Relaxed structures from a DFT study of interstitial H near the interface of amorphous La2O3 on amorphous SiO2

They can include metastable forms and reference structures, such as a clean host or a free molecule. Learned potentials proposed many of the starting structures, and made any amorphous part.

A periodic cell (HLa36O124Si35, charge -1), relaxed in r2SCAN:
196
Lattice="11 0 0 0 11 0 0 0 26.0342" pbc="T T T"
Si 1.296 4 0.07
La 4.877 10.528 0.111
O 5.598 8.171 0.238
O 0.848 8.298 0.284
La 1.286 0.959 0.435
O 7.353 10.892 0.551
O 9.901 0.55 0.815
La 8.64 3.089 0.864
O 0.029 3.384 0.863
O 2.652 3.474 0.864
La 10.25 6.537 0.942
O 2.951 10.491 1.076
La 2.754 7.205 1.31
O 5.963 3.434 1.557
O 8.716 5.031 2.274
O 9.48 8.336 2.454
O 5.324 10.74 2.456
O 0.885 6.225 2.581
La 7.28 9.185 2.592
O 1.198 1.075 2.794
La 6.349 5.531 2.783
O 8.392 2.079 2.924
O 4.028 5.926 2.885
La 10.054 0.251 3.269
O 2.577 8.422 3.284
La 6.12 1.803 3.435
La 2.568 4.182 3.365
La 3.004 10.673 3.473
O 6.348 7.634 3.995
La 0.252 7.818 4.16
O 3.59 2.322 4.353
La 9.372 4.147 4.419
O 6.715 4.152 4.494
O 8.142 10.151 4.513
O 0.604 10.14 4.803
O 0.828 4.059 4.943
O 10.137 1.868 4.979
La 3.986 7.472 5.019
La 1.308 1.79 5.554
O 3.622 5.164 5.628
O 6.292 1.525 5.681
O 9.272 6.212 5.653
O 3.525 9.968 5.801
O 1.692 7.459 5.935
La 7.6 8.233 6.116
La 8.44 0.957 6.332
La 5.244 3.607 6.302
La 1.619 5.308 6.937
O 5.458 7.944 6.926
La 1.513 9.684 7.057
O 8.745 3.057 7.532
O 1.602 2.747 7.58
O 7.485 10.27 7.562
La 5.037 10.45 7.604
O 10.577 0.214 7.715
La 8.801 5.59 8.021
O 6.336 4.869 8.087
O 5.144 1.964 8.262
O 8.551 7.824 8.296
O 10.971 5.012 8.634
O 2.899 10.83 8.592
O 3.087 5.075 8.873
La 10.62 2.615 8.989
La 4.882 6.658 9.025
La 9.26 9.862 9.159
La 3.145 2.375 9.349
La 7.05 2.86 9.28
H 0.659 8.417 9.751
O 5.084 9.101 9.755
O 8.88 1.281 10.035
O 8.561 4.446 10.227
La 1.421 5.719 10.448
O 0.248 8.853 10.591
O 1.205 3.356 10.689
La 2.896 9.726 10.751
O 2.739 1.002 11.199
O 6.198 6.52 11.161
O 3.281 7.113 11.164
O 4.167 3.68 11.507
O 8.555 9.789 11.485
O 6.532 2.275 11.584
La 6.41 8.79 11.619
La 8.565 1.111 12.244
La 8.08 5.314 12.172
Si 5.393 3.083 12.394
O 4.918 10.44 12.42
La 2.034 2.49 12.644
O 10.662 6.236 12.63
La 4.325 6.027 12.801
La 10.304 8.749 12.771
O 10.996 1.391 13.047
O 1.608 9.615 13.093
O 6.032 4.349 13.174
O 1.939 5.001 13.156
O 8.848 3.308 13.307
O 4.647 2.012 13.416
O 8.232 7.621 13.411
Si 4.798 0.401 13.681
Si 0.58 5.593 13.8
O 5.713 7.712 13.893
O 9.538 10.629 14.143
O 3.423 0.117 14.5
Si 10.638 0.747 14.497
Si 2.116 10.149 14.507
O 6.178 0.278 14.583
Si 7.149 7.744 14.615
O 10.771 4.481 14.687
Si 9.493 3.455 14.763
O 0.978 6.81 14.874
O 0.959 0.085 15.219
O 10.021 2.024 15.358
O 3.547 6.313 15.411
O 2.547 8.86 15.417
O 7.367 9.097 15.504
O 7.434 6.54 15.679
Si 2.247 7.321 15.731
O 8.33 4.061 15.751
Si 6.741 10.518 15.903
O 5.668 4.72 16.195
Si 7.266 5.11 16.373
Si 4.26 5.389 16.598
O 7.836 0.425 16.69
O 5.476 10.316 16.901
O 3.131 4.284 16.965
O 2.088 7.254 17.349
O 0.957 2.908 17.744
O 4.501 6.397 17.846
Si 8.272 1.182 18.041
O 7.602 5.193 17.974
O 9.88 1.352 18.17
O 7.561 2.63 18.194
Si 2.364 3.56 18.192
Si 3.345 7.422 18.375
O 3.9 8.918 18.44
Si 5.164 9.907 18.421
O 3.373 2.405 18.688
Si 10.746 2.58 18.776
O 9.758 3.862 18.931
Si 8.136 3.978 18.899
O 6.483 9.183 19.071
O 4.782 0.232 19.273
O 7.794 0.393 19.357
O 1.933 4.605 19.365
Si 3.738 1.32 19.824
O 2.9 6.982 19.838
Si 7.554 9.96 20.018
O 0.373 2.222 20.236
O 9.006 9.264 20.226
O 2.404 0.551 20.318
O 7.611 4.12 20.42
Si 2.503 5.58 20.523
O 4.402 2.174 21.038
O 3.831 4.832 21.048
Si 1.074 1.048 21.116
O 0.284 8.258 21.167
O 10.998 10.857 21.194
Si 10.21 9.458 21.319
O 6.792 10.187 21.415
O 1.488 6.003 21.722
Si 4.38 3.564 21.864
Si 7.432 3.897 22.005
Si 1.304 7.559 22.222
O 2.81 8.21 22.206
O 5.852 3.923 22.377
O 1.6 1.605 22.541
O 8 2.456 22.506
O 9.485 9.437 22.748
O 8.11 5.097 22.825
Si 6.254 10.189 22.907
O 4.694 9.803 23.08
O 3.461 3.402 23.184
Si 3.811 8.481 23.431
O 6.332 0.662 23.563
O 0.766 7.845 23.713
Si 2.419 2.268 23.78
O 4.852 7.299 23.766
O 7.113 9.139 23.783
Si 7.521 1.743 23.899
Si 8.694 8.785 23.972
O 8.907 7.208 24.072
Si 8.228 5.747 24.307
O 8.762 0.92 24.546
O 1.331 3.08 24.681
O 0.899 10.435 24.678
O 3.335 1.416 24.802
O 2.966 8.754 24.798
Si 1.258 8.919 24.904
O 6.946 2.785 24.957
O 6.759 6.01 24.979
Si 5.429 6.914 25.265
O 9.108 4.966 25.358
O 9.168 9.409 25.376
La 4.785 3.596 25.71
O 1.294 5.573 25.905
O 4.415 5.866 25.946
Si 8.792 10.925 25.874

A periodic cell (HLa36O124Si35, net moment 1 μB), relaxed in r2SCAN:
196
Lattice="11 0 0 0 11 0 0 0 26.0342" pbc="T T T"
O 4.468 5.843 -0.002
La 4.862 10.505 0.035
Si 1.321 3.934 0.111
O 5.688 8.148 0.269
O 0.883 8.252 0.327
La 1.29 0.881 0.472
O 7.357 10.892 0.55
O 9.916 0.491 0.823
La 8.678 3.033 0.823
O 2.702 3.391 0.852
O 0.082 3.313 0.951
La 10.284 6.514 0.971
O 2.977 10.431 1.066
La 2.754 7.137 1.404
O 6.02 3.349 1.572
O 8.748 5.044 2.224
O 5.349 10.645 2.413
La 7.215 9.082 2.45
O 0.841 6.189 2.647
O 9.507 8.432 2.67
La 6.425 5.407 2.812
O 1.223 0.88 2.896
O 8.525 2.075 2.89
O 4.079 5.866 2.925
La 10.014 0.067 3.298
La 2.735 3.957 3.312
La 6.267 1.634 3.45
O 2.605 8.361 3.427
La 3.13 10.661 3.452
O 6.368 7.578 3.999
O 3.874 2.192 4.118
La 9.654 4.008 4.247
La 0.214 7.675 4.34
O 7.841 10.373 4.354
O 6.871 4.068 4.54
O 1.022 3.745 4.84
O 10.153 1.75 5.007
La 3.982 7.3 5.005
O 0.264 9.946 5.083
O 3.619 5.047 5.595
La 1.301 1.565 5.651
O 10.017 5.835 5.677
O 6.186 1.45 5.795
O 3.117 10.54 5.906
La 7.437 8.56 6.02
O 1.812 7.48 6.248
La 5.332 3.615 6.269
La 8.417 1.099 6.354
La 1.512 5.136 6.81
O 5.297 8.211 6.84
La 1.348 9.616 7.202
O 8.7 3.151 7.524
La 4.92 10.7 7.508
O 1.54 2.743 7.617
O 7.393 10.388 7.585
O 8.97 8.051 7.658
O 10.527 0.369 7.77
La 8.896 5.723 7.902
O 6.357 5.066 8.031
O 5.067 2.117 8.286
O 10.992 5.126 8.633
O 2.879 10.848 8.702
O 2.966 5.27 8.82
La 10.541 2.679 9.026
La 4.845 6.723 9.015
La 9.183 9.963 9.078
La 7.019 3.029 9.284
La 3.08 2.418 9.404
O 0.617 9.017 9.761
O 5.077 9.102 9.755
H 0.096 8.19 9.864
O 8.786 1.371 10.01
O 8.604 4.507 10.155
La 1.362 5.688 10.489
O 1.162 3.386 10.721
La 2.954 9.818 10.792
O 6.126 6.56 11.099
O 3.193 7.188 11.07
O 2.736 1.076 11.273
O 8.581 9.89 11.441
O 4.11 3.759 11.504
O 6.498 2.399 11.56
La 6.437 8.826 11.592
La 8.11 5.408 12.097
La 8.499 1.186 12.23
Si 5.355 3.181 12.389
O 4.994 10.542 12.371
La 1.997 2.532 12.724
O 10.634 6.274 12.712
La 10.186 8.754 12.739
La 4.285 6.107 12.764
O 10.951 1.388 12.996
O 1.518 9.583 13.011
O 1.924 5.052 13.139
O 5.988 4.458 13.152
O 8.852 3.394 13.26
O 4.636 2.088 13.412
O 8.185 7.691 13.422
Si 4.779 0.469 13.649
Si 0.578 5.614 13.847
O 5.673 7.767 13.846
O 9.476 10.624 14.093
O 3.341 0.146 14.345
Si 10.581 0.739 14.444
Si 2.06 10.139 14.416
O 6.101 0.333 14.623
Si 7.086 7.786 14.621
Si 9.478 3.481 14.732
O 10.812 4.439 14.69
O 0.979 6.796 14.938
O 0.907 0.064 15.145
O 9.952 2.015 15.293
O 2.552 8.869 15.318
O 3.561 6.331 15.419
O 7.287 9.135 15.508
O 8.329 4.106 15.72
O 7.37 6.568 15.665
Si 2.266 7.346 15.736
Si 6.674 10.555 15.93
O 5.662 4.715 16.21
Si 7.254 5.131 16.369
Si 4.257 5.394 16.61
O 7.79 0.437 16.712
O 5.414 10.342 16.928
O 3.12 4.295 16.971
O 2.115 7.334 17.35
O 0.962 2.899 17.748
O 4.497 6.4 17.861
O 7.614 5.207 17.964
Si 8.263 1.195 18.053
O 9.873 1.368 18.14
O 7.553 2.644 18.201
Si 2.371 3.548 18.198
Si 3.354 7.431 18.405
O 3.924 8.916 18.521
Si 5.171 9.921 18.46
O 3.389 2.394 18.681
Si 10.742 2.58 18.775
O 9.758 3.867 18.932
Si 8.137 3.992 18.901
O 6.521 9.208 19.054
O 4.803 0.24 19.326
O 7.828 0.41 19.388
O 1.944 4.572 19.389
Si 3.739 1.326 19.84
O 2.871 6.962 19.846
Si 7.583 9.965 20.025
O 0.355 2.21 20.238
O 2.4 0.557 20.32
O 9.028 9.262 20.252
O 7.612 4.128 20.426
Si 2.493 5.561 20.541
Si 1.073 1.05 21.124
O 4.378 2.185 21.061
O 3.824 4.842 21.098
O 0.311 8.255 21.208
O 0.006 10.853 21.225
Si 10.23 9.45 21.349
O 6.8 10.159 21.418
O 1.465 5.971 21.735
Si 4.374 3.566 21.9
Si 7.434 3.872 22.008
O 2.84 8.132 22.245
Si 1.315 7.522 22.252
O 5.857 3.909 22.397
O 1.602 1.609 22.549
O 7.992 2.415 22.486
O 9.512 9.414 22.784
O 8.128 5.048 22.852
Si 6.271 10.142 22.91
O 4.716 9.743 23.113
O 3.472 3.387 23.235
Si 3.842 8.41 23.464
O 6.346 0.612 23.581
Si 2.42 2.243 23.803
O 4.89 7.241 23.824
O 0.792 7.797 23.754
O 7.131 9.089 23.782
Si 7.538 1.702 23.884
Si 8.709 8.742 23.985
O 8.929 7.167 24.088
Si 8.269 5.698 24.328
O 8.783 0.885 24.544
O 1.321 3.032 24.718
O 0.923 10.381 24.721
O 3.334 1.366 24.809
O 3.001 8.701 24.832
O 6.977 2.752 24.944
Si 1.293 8.865 24.94
O 6.805 5.95 25.034
Si 5.482 6.873 25.32
O 9.182 4.93 25.364
O 9.151 9.357 25.411
La 4.842 3.57 25.715
Si 8.801 10.893 25.875
O 1.319 5.514 25.991

A periodic cell (HLa36O124Si35, net moment 1 μB), relaxed in r2SCAN:
196
Lattice="11 0 0 0 11 0 0 0 26.0342" pbc="T T T"
O 4.542 5.787 0.037
Si 1.326 3.913 0.086
La 4.858 10.466 0.077
O 5.708 8.116 0.279
O 0.879 8.217 0.371
La 1.291 0.88 0.482
O 7.359 10.862 0.574
O 9.923 0.46 0.815
La 8.671 3.008 0.793
O 0.072 3.301 0.908
O 2.688 3.358 0.851
La 10.279 6.456 0.97
O 2.97 10.451 1.092
La 2.756 7.046 1.413
O 6.032 3.257 1.553
O 8.722 4.986 2.208
O 5.339 10.557 2.443
La 7.204 8.998 2.451
O 0.83 6.108 2.655
O 9.501 8.341 2.663
La 6.388 5.322 2.798
O 1.219 0.9 2.918
O 8.541 2.02 2.85
O 4.045 5.755 2.935
La 10.002 0.025 3.283
La 2.682 3.84 3.338
O 2.617 8.295 3.404
La 6.298 1.538 3.452
La 3.087 10.606 3.487
O 6.354 7.5 3.99
O 3.952 2.165 4.144
La 9.581 3.905 4.257
La 0.164 7.579 4.319
O 7.855 10.293 4.361
O 6.874 3.988 4.524
O 0.97 3.611 4.876
O 10.062 1.643 5.027
La 3.965 7.221 4.995
O 0.339 9.909 5.02
O 3.566 4.958 5.591
O 10.018 5.738 5.647
O 6.22 1.374 5.804
La 1.173 1.474 5.758
O 3.142 10.356 5.915
La 7.433 8.507 6.022
La 5.277 3.492 6.206
O 1.791 7.384 6.21
La 8.401 0.992 6.462
La 1.464 5.057 6.797
O 5.278 8.101 6.86
La 1.316 9.5 7.101
O 8.72 3.116 7.521
O 9.204 8.049 7.453
O 7.36 10.233 7.638
La 4.88 10.556 7.597
O 10.537 0.313 7.737
O 1.444 2.715 7.677
La 8.886 5.707 7.847
O 6.324 5.01 7.981
O 5.012 2.045 8.285
O 10.95 5.13 8.634
O 2.713 10.827 8.647
O 2.921 5.236 8.812
La 4.793 6.635 8.95
La 10.464 2.684 9.128
La 9.317 9.778 9.087
La 6.977 3.036 9.221
La 3.02 2.347 9.376
O 4.894 9.096 9.713
O 8.672 1.353 10.03
O 8.632 4.484 10.086
O 0.323 8.951 10.327
La 1.289 5.721 10.472
La 2.631 9.712 10.691
O 1.196 3.383 10.764
O 5.982 6.455 11.069
O 3.076 7.199 11.065
O 2.805 1.018 11.305
La 6.397 8.75 11.426
O 8.507 9.844 11.369
O 6.553 2.729 11.558
O 4.067 3.832 11.624
La 8.027 5.379 12.008
La 8.136 0.978 12.172
O 5.815 10.927 12.397
Si 5.378 3.343 12.461
La 10.276 8.713 12.476
O 10.678 6.257 12.631
La 2.208 2.574 12.722
O 10.874 1.702 12.841
H 10.267 2.513 12.799
La 4.206 6.197 12.775
O 1.564 9.576 12.962
O 8.992 3.351 13.183
O 1.916 5.035 13.247
O 5.954 4.603 13.277
O 8.174 7.619 13.303
O 4.747 2.171 13.463
Si 5.075 0.574 13.656
O 5.66 7.864 13.756
Si 0.56 5.671 13.857
O 9.688 10.697 13.935
O 3.64 10.933 14.064
Si 10.652 0.891 14.318
Si 2.19 10.222 14.273
Si 7.098 7.814 14.499
Si 9.447 3.558 14.719
O 1.181 0.46 14.767
O 10.704 4.602 14.759
O 6.181 0.547 14.86
O 0.962 6.912 14.894
O 10.013 2.093 15.242
O 7.357 9.199 15.33
O 3.522 6.49 15.435
O 2.437 9.044 15.373
O 8.196 4.112 15.598
O 7.315 6.628 15.616
Si 2.209 7.49 15.742
Si 6.738 10.525 15.983
O 5.585 4.803 16.205
Si 7.187 5.182 16.306
Si 4.192 5.502 16.603
O 7.871 0.288 16.853
O 3.046 4.397 16.935
O 5.458 10.175 16.913
O 2.066 7.459 17.358
O 0.967 2.909 17.743
O 7.607 5.187 17.893
O 4.43 6.465 17.884
Si 8.302 1.165 18.128
O 9.911 1.356 18.178
O 7.584 2.616 18.159
Si 2.362 3.601 18.171
Si 3.293 7.497 18.436
Si 5.185 9.918 18.475
O 3.421 2.466 18.614
O 3.907 8.96 18.619
Si 10.757 2.599 18.785
Si 8.135 3.985 18.85
O 9.76 3.88 18.892
O 6.54 9.243 19.091
O 4.832 0.308 19.23
O 1.925 4.588 19.388
O 7.862 0.457 19.505
Si 3.761 1.382 19.767
O 2.785 6.991 19.855
Si 7.588 9.989 20.084
O 2.418 0.612 20.241
O 0.363 2.246 20.254
O 9.027 9.269 20.292
O 7.616 4.107 20.381
Si 2.459 5.576 20.551
O 4.392 2.227 21
Si 1.102 1.061 21.094
O 3.805 4.874 21.096
O 0.305 8.254 21.249
O 0.047 10.852 21.188
Si 10.245 9.467 21.369
O 6.764 10.154 21.452
O 1.44 5.96 21.759
Si 4.38 3.589 21.87
Si 7.442 3.855 21.969
Si 1.301 7.508 22.292
O 2.831 8.107 22.287
O 5.865 3.935 22.351
O 1.645 1.575 22.529
O 7.967 2.385 22.457
O 8.159 5.017 22.814
O 9.529 9.471 22.808
Si 6.255 10.123 22.95
O 3.497 3.367 23.212
O 4.706 9.712 23.172
Si 3.832 8.375 23.509
O 6.329 0.597 23.611
Si 2.446 2.224 23.787
O 0.783 7.775 23.795
O 7.14 9.067 23.788
Si 7.529 1.69 23.873
O 4.876 7.199 23.851
O 8.959 7.159 24.008
Si 8.724 8.735 23.976
Si 8.302 5.691 24.282
O 8.764 0.87 24.554
O 1.341 3.021 24.688
O 3.35 1.356 24.806
O 0.934 10.351 24.754
O 6.982 2.767 24.91
O 2.998 8.657 24.883
O 6.852 5.961 24.998
Si 1.29 8.835 24.987
O 9.21 4.924 25.325
Si 5.515 6.838 25.33
O 9.145 9.328 25.417
La 4.838 3.507 25.718
Si 8.794 10.866 25.881
O 1.339 5.493 25.971

A periodic cell (HLa36O124Si35, charge +1), relaxed in r2SCAN:
196
Lattice="11 0 0 0 11 0 0 0 26.0342" pbc="T T T"
Si 1.36 3.904 0.039
La 4.905 10.474 0.038
O 5.712 8.117 0.262
O 0.931 8.231 0.32
La 1.336 0.869 0.463
O 7.407 10.846 0.57
O 9.966 0.455 0.81
La 8.732 3.002 0.772
O 2.736 3.361 0.791
O 0.124 3.305 0.903
La 10.333 6.461 0.863
O 3.017 10.422 1.079
La 2.814 7.115 1.351
O 6.044 3.322 1.533
O 8.797 4.989 2.176
O 5.38 10.618 2.425
O 0.935 6.153 2.539
O 9.507 8.328 2.55
La 7.25 9.034 2.47
La 6.462 5.396 2.731
O 1.284 0.901 2.913
O 8.563 2.053 2.872
O 4.115 5.807 2.907
La 2.721 3.938 3.245
La 10.048 0.056 3.276
La 6.294 1.631 3.382
O 2.715 8.329 3.386
La 3.163 10.609 3.447
O 6.389 7.535 4.025
O 3.906 2.217 4.143
La 9.597 3.931 4.216
La 0.185 7.595 4.181
O 7.935 10.258 4.402
O 6.881 4.107 4.499
O 0.976 3.766 4.762
O 0.296 9.852 4.905
O 10.181 1.679 5.04
La 4.009 7.182 4.959
La 1.388 1.582 5.564
O 3.558 4.97 5.577
O 9.946 5.833 5.625
O 6.325 1.483 5.696
O 3.003 10.701 6.015
O 1.77 7.388 6.065
La 7.438 8.5 6.067
La 5.305 3.517 6.165
La 8.445 0.965 6.379
La 1.404 5.155 6.704
O 5.29 8.167 6.871
La 1.266 9.469 7.052
O 1.545 2.754 7.591
O 8.695 3.06 7.561
O 7.361 10.311 7.628
La 4.853 10.518 7.682
La 8.771 5.594 7.792
O 10.503 0.14 7.883
O 8.824 7.915 7.877
O 6.198 4.932 8.073
O 5.01 1.983 8.264
O 10.887 5.157 8.549
O 2.865 9.586 8.639
O 2.875 5.398 8.814
La 10.588 2.661 9.008
La 4.798 6.838 9.037
La 6.989 2.943 9.249
La 9.185 9.82 9.211
La 3.177 2.969 9.268
O 5.266 9.184 9.856
O 8.849 1.382 10.097
O 8.489 4.569 10.114
La 1.13 6.009 10.38
O 0.023 8.447 10.542
O 1.086 3.61 10.632
O 2.613 1.149 10.745
La 2.906 9.773 10.86
O 6.099 6.613 11.147
O 3.176 7.241 11.107
O 4.133 3.77 11.486
O 6.513 2.394 11.593
O 8.578 9.913 11.668
La 6.395 8.881 11.751
La 7.983 5.364 12.098
La 8.556 1.236 12.244
La 2.006 2.555 12.418
Si 5.342 3.152 12.405
O 4.785 10.496 12.479
O 10.643 6.208 12.615
La 10.385 8.657 12.62
La 4.226 6.101 12.779
O 10.92 1.175 13.095
O 1.599 9.602 13.058
O 5.944 4.425 13.191
O 1.905 4.995 13.178
O 8.863 3.41 13.259
O 4.536 2.056 13.357
O 8.223 7.551 13.395
Si 4.659 0.464 13.741
Si 0.552 5.598 13.814
O 5.698 7.702 13.919
O 3.252 0.174 14.51
Si 2.019 10.108 14.516
Si 7.156 7.751 14.606
O 6.015 0.356 14.663
Si 0.164 1.295 14.686
Si 9.4 3.566 14.757
O 10.694 4.562 14.752
O 1.44 2.323 14.903
O 0.947 6.843 14.853
O 0.695 10.839 15.223
O 9.872 2.079 15.324
O 7.44 9.235 15.267
O 3.495 6.31 15.414
O 2.534 8.85 15.399
H 1.374 2.919 15.659
O 8.22 4.145 15.7
Si 2.208 7.32 15.746
O 7.397 6.665 15.797
Si 6.684 10.519 15.89
O 5.636 4.775 16.2
Si 7.213 5.191 16.416
O 7.794 0.427 16.645
Si 4.215 5.403 16.609
O 5.499 10.117 16.903
O 3.097 4.285 16.981
O 2.046 7.273 17.36
O 0.959 2.903 17.721
O 4.453 6.404 17.857
Si 8.274 1.151 18.008
O 7.589 5.173 18.002
O 9.887 1.337 18.092
O 7.561 2.594 18.178
Si 2.375 3.53 18.22
Si 3.294 7.41 18.411
O 3.87 8.896 18.522
Si 5.175 9.829 18.457
O 3.383 2.357 18.654
Si 10.742 2.544 18.761
O 9.751 3.82 18.929
Si 8.126 3.937 18.903
O 6.487 9.115 19.125
O 4.833 0.216 19.223
O 7.846 0.31 19.302
O 1.933 4.522 19.422
Si 3.77 1.278 19.795
O 2.837 6.923 19.853
Si 7.591 9.906 20.023
O 0.391 2.147 20.193
O 2.442 0.497 20.281
O 9.029 9.191 20.252
O 7.595 4.047 20.42
Si 2.503 5.519 20.565
O 4.42 2.141 21.008
Si 1.106 0.978 21.08
O 3.856 4.801 21.073
O 0.322 8.187 21.205
O 0.036 10.785 21.154
Si 10.249 9.391 21.326
O 6.847 10.206 21.419
O 1.498 5.921 21.776
Si 4.395 3.512 21.867
Si 7.441 3.813 22.005
O 2.858 8.1 22.24
Si 1.336 7.483 22.261
O 5.866 3.846 22.408
O 1.626 1.527 22.511
O 8.012 2.362 22.481
O 8.136 5.011 22.815
O 9.551 9.402 22.771
Si 6.303 10.116 22.904
O 4.749 9.706 23.079
O 3.475 3.322 23.186
Si 3.87 8.384 23.449
O 6.367 0.568 23.618
Si 2.44 2.169 23.764
O 4.912 7.211 23.815
O 0.815 7.785 23.757
O 7.166 9.043 23.75
Si 7.569 1.657 23.887
O 8.977 7.132 24.045
Si 8.746 8.709 23.961
Si 8.301 5.669 24.283
O 8.814 0.847 24.55
O 1.338 2.963 24.673
O 0.957 10.37 24.722
O 3.363 1.312 24.779
O 3.037 8.69 24.821
O 7.019 2.725 24.934
Si 1.329 8.855 24.933
O 6.854 5.939 25.011
O 9.218 4.884 25.303
Si 5.523 6.846 25.303
O 9.184 9.316 25.392
La 4.874 3.534 25.657
O 1.369 5.48 25.886
Si 8.842 10.846 25.875
O 4.529 5.803 26.025

A periodic cell (HLa36O124Si35, charge -1), relaxed in r2SCAN:
196
Lattice="11 0 0 0 11 0 0 0 26.0342" pbc="T T T"
Si 1.354 3.885 0.077
La 4.869 10.438 0.079
O 5.71 8.081 0.252
O 0.931 8.181 0.319
La 1.304 0.847 0.478
O 7.375 10.837 0.555
O 9.939 0.428 0.817
La 8.685 2.984 0.779
O 0.097 3.272 0.892
O 2.716 3.345 0.851
La 10.302 6.439 0.91
O 2.979 10.421 1.096
La 2.789 7.019 1.399
O 6.121 3.273 1.534
O 8.766 4.977 2.188
O 5.36 10.551 2.432
La 7.228 8.976 2.464
O 0.881 6.09 2.592
O 9.499 8.28 2.568
O 8.589 2.04 2.847
La 6.456 5.311 2.821
O 1.251 0.906 2.911
O 4.089 5.709 2.917
La 10.024 0.042 3.31
La 2.697 3.799 3.358
O 2.703 8.281 3.402
La 6.337 1.516 3.457
La 3.103 10.632 3.502
O 4.04 2.144 4.022
O 6.382 7.483 4.026
La 9.619 3.901 4.235
La 0.18 7.562 4.237
O 7.864 10.287 4.332
O 6.962 4.027 4.568
O 0.974 3.62 4.914
O 0.283 9.822 4.941
La 3.997 7.139 4.969
O 10.059 1.645 5.059
O 3.568 4.891 5.594
O 10.002 5.795 5.622
O 6.253 1.403 5.792
La 1.161 1.479 5.893
O 2.96 10.692 5.964
O 1.809 7.342 6.107
La 7.392 8.574 6.085
La 5.339 3.506 6.248
La 8.421 1.046 6.533
La 1.427 5.103 6.807
O 5.223 8.217 6.829
La 1.291 9.408 7.098
O 8.683 3.143 7.578
O 10.579 0.185 7.703
O 7.344 10.315 7.654
La 4.836 10.604 7.672
O 1.437 2.787 7.789
La 8.775 5.638 7.79
O 8.869 7.964 7.78
O 6.246 4.99 8.029
O 4.99 2.061 8.32
O 10.895 5.274 8.629
O 2.746 10.104 8.663
O 2.891 5.39 8.845
La 4.811 6.815 9.045
La 9.303 9.847 9.19
La 10.493 2.868 9.274
La 6.981 2.993 9.339
La 3.121 2.941 9.456
O 5.137 9.18 9.763
O 8.782 1.4 10.032
O 8.536 4.597 10.1
La 1.165 6.124 10.484
O 0.113 8.603 10.473
O 1.112 3.695 10.765
La 2.867 9.888 10.887
O 2.624 1.277 11.025
O 3.206 7.304 11.044
O 6.12 6.61 11.077
O 8.504 9.837 11.424
O 6.496 2.447 11.638
O 4.154 3.861 11.558
La 6.372 8.883 11.646
La 8.092 5.364 12.171
La 8.476 1.169 12.337
O 4.892 10.631 12.369
Si 5.354 3.225 12.47
O 10.644 6.34 12.648
La 1.863 2.646 12.66
La 4.242 6.148 12.749
La 10.292 8.802 12.659
O 0.102 1.11 12.879
O 9.216 3.435 12.887
O 1.932 5.155 13.106
O 1.682 9.489 13.051
O 6.003 4.497 13.227
O 4.562 2.136 13.441
O 8.164 7.629 13.365
Si 4.743 0.518 13.686
Si 0.536 5.616 13.816
O 5.645 7.796 13.836
O 9.458 10.671 14.111
Si 10.691 0.664 14.41
O 3.363 0.135 14.451
H 8.217 2.234 14.532
Si 9.404 3.294 14.543
Si 2.141 10.052 14.478
O 6.104 0.365 14.594
O 10.774 4.419 14.561
Si 7.085 7.792 14.574
O 0.97 6.782 14.942
O 10.391 2.069 15.184
O 0.909 10.861 15.175
O 3.577 6.25 15.403
O 2.654 8.785 15.37
O 7.33 9.174 15.395
O 8.406 4.301 15.472
O 7.284 6.65 15.707
Si 2.282 7.265 15.738
Si 6.716 10.567 15.872
O 5.726 4.662 16.18
Si 7.312 5.148 16.277
Si 4.318 5.328 16.576
O 7.841 0.402 16.686
O 3.193 4.219 16.95
O 5.469 10.319 16.887
O 2.15 7.234 17.359
O 1.045 2.817 17.742
O 4.552 6.33 17.834
O 7.715 5.166 17.874
Si 8.317 1.158 18.018
O 9.929 1.312 18.117
O 7.627 2.616 18.132
Si 2.437 3.498 18.179
Si 3.414 7.361 18.378
Si 5.221 9.87 18.406
O 3.985 8.85 18.462
O 3.463 2.364 18.694
Si 10.806 2.524 18.743
Si 8.216 3.963 18.826
O 9.836 3.821 18.884
O 6.577 9.172 19.007
O 4.841 0.172 19.294
O 1.99 4.545 19.348
O 7.862 0.391 19.363
Si 3.792 1.263 19.823
O 2.968 6.911 19.843
Si 7.621 9.939 19.988
O 0.398 2.163 20.223
O 9.07 9.241 20.223
O 2.441 0.502 20.288
O 7.691 4.085 20.36
Si 2.54 5.513 20.517
Si 1.124 1.003 21.101
O 4.433 2.093 21.064
O 3.838 4.75 21.09
O 0.334 8.209 21.194
O 0.057 10.808 21.216
Si 10.264 9.414 21.328
O 6.83 10.108 21.381
O 1.509 5.937 21.706
Si 4.43 3.488 21.88
Si 7.498 3.83 21.941
Si 1.347 7.484 22.235
O 2.863 8.111 22.227
O 5.92 3.865 22.316
O 1.671 1.552 22.526
O 8.054 2.38 22.451
O 8.175 5.018 22.787
O 9.537 9.386 22.759
Si 6.301 10.105 22.874
O 4.746 9.709 23.077
O 3.563 3.301 23.239
Si 3.869 8.386 23.444
O 6.387 0.579 23.527
O 0.83 7.754 23.741
O 7.156 9.047 23.748
Si 7.57 1.67 23.846
Si 2.483 2.172 23.793
O 4.903 7.205 23.801
O 8.964 7.13 24.045
Si 8.733 8.705 23.956
Si 8.297 5.659 24.27
O 8.795 0.855 24.549
O 1.38 2.976 24.687
O 0.941 10.33 24.728
O 3.372 1.292 24.815
O 3.036 8.681 24.817
O 6.989 2.728 24.884
Si 1.327 8.818 24.938
O 6.836 5.916 24.968
O 9.203 4.88 25.304
Si 5.509 6.818 25.288
O 9.167 9.316 25.384
La 4.869 3.493 25.738
O 1.355 5.46 25.927
Si 8.814 10.844 25.872
O 4.51 5.774 25.999
